Simulation summary

r2SCAN+rVV10 run on Mg2FeCo3 (space group R-3m) finished: density of electronic states g(E) within roughly 0.4 eV on either side of the Fermi level = 0.636 states/eV per atom, spin polarisation of the electronic states near the Fermi level = -50.24 %, maximum site-projected spin moment = 2.817 μB
DFT-LDA run on rocksalt titanium monocarbide finished: density of electronic states g(E) within roughly 0.4 eV on either side of the Fermi level = 0.162 states/eV per atom
HSE06 hybrid DFT run on Ag4Zn2Al (space group Cmmm), neutral silver-site vacancy (VAg) (10-fold site), 28-atom cell (remark: doubtful) finished: density of electronic states g(E) within roughly 0.4 eV on either side of the Fermi level = 0.247 states/eV per atom
SOGGA11 run on Sr5BiAs2 (space group Fmmm) finished: density of electronic states g(E) within roughly 0.4 eV on either side of the Fermi level = 0.302 states/eV per atom
r2SCAN+SOC run on Sc4SbTe3 (space group Cmmm), Bi substituting for Sb, 1 in 4 finished: density of electronic states g(E) within roughly 0.4 eV on either side of the Fermi level = 0.688 states/eV per atom
HSE06 hybrid DFT run on HfNb2Mo8 (space group C2/m) finished: density of electronic states g(E) within roughly 0.4 eV on either side of the Fermi level = 0.471 states/eV per atom
GGA-PBEsol run on Fe3Co2Pt3Ni4 (space group Pmm2) finished: density of electronic states g(E) within roughly 0.4 eV on either side of the Fermi level = 0.827 states/eV per atom, spin polarisation of the electronic states near the Fermi level = -45.41 %, maximum site-projected spin moment = 3.009 μB
r2SCAN meta-GGA run on Hf2CN (space group R3m), silicon substitutional on carbon (SiC), 1 in 7 finished: density of electronic states g(E) within roughly 0.4 eV on either side of the Fermi level = 0.294 states/eV per atom
HSE12 run on Mg6RhIn2 (space group P31m), gallium substitutional on indium (GaIn), 1 in 12 (remark: doubtful) finished: density of electronic states g(E) within roughly 0.4 eV on either side of the Fermi level = 0.301 states/eV per atom
r2SCAN+D3(BJ) run on Ge10Si5C (space group P1) finished: density of electronic states g(E) within roughly 0.4 eV on either side of the Fermi level = 0.046 states/eV per atom
HSE06 hybrid DFT run on NbCrCo (space group Amm2), neutral chromium-site vacancy (VCr) (site 2 of 3), 36-atom cell finished: density of electronic states g(E) within roughly 0.4 eV on either side of the Fermi level = 0.785 states/eV per atom
r2SCAN+SOC run on PtCu6 (space group R-3m), Ag substituting for Pt, 1 in 4 finished: density of electronic states g(E) within roughly 0.4 eV on either side of the Fermi level = 0.295 states/eV per atom